DFT results

CH3CH* dissociation into CH3* and CH* on Co(0001) by harmonic transition-state theory on optB88-vdW//rev-vdW-DF2 (remark: the same calculation in rev-vdW-DF2 missed its lab check on barriers) -> log10 of the rate constant of the forward reaction in s⁻¹ at 200 °C 2.8, log10 of the rate constant of the forward reaction in s⁻¹ at 300 °C 4.5, log10 of the rate constant of the forward reaction in s⁻¹ at 400 °C 5.8, base-10 logarithm of the per-site reverse rate constant in s⁻¹ at 300 °C and unit coverages 3.2
AuCu3-type Ga3Lu by DFT-PBEsol (remark: not checked against measurements) -> ρ₀λ product (constant mean free path approximation) 9.08 ×10⁻¹⁶ Ω m²
amorphous TiO2 film surface with an areal OH density of 4.1/nm², acetic acid adsorbed, A = 1.46 nm² per cell by r²SCAN+rVV10 (remark: one patch of a glass that a learned potential made) -> shortest O–Ti distance between the molecule and the surface (O in the molecule, Ti in the surface) 2.16 Å, shortest H–O distance between the molecule and the surface (H in the molecule, O in the surface) 1.58 Å, maximum O-H bond elongation upon adsorption 5 %, adsorbate net charge from Bader analysis 0.03 e
a shorted capacitor of wurtzite Al0.75Sc0.25N (0001) between Ta-ended TaC(111) electrodes, 8 cation planes thick, ordered alloy with zigzag chains of the rarer cation, rock-salt TaC strained to fit the film, abrupt single-domain model by RPBE on r²SCAN+rVV10 geometries (remark: not checked against measurements) -> internal electric field along the film normal (positive along the polarization) -4.8 MV/cm